First-principles data

Q: What does r²SCAN give for Sc7Au2Te2 [Imm2]?
A: The magnetic moment is 0.0 μ_B/atom.

Task: estimate the r²SCAN result for CdBeS₂ [Pna2₁, #33].
Answer: magnetic moment 0.0 μ_B/atom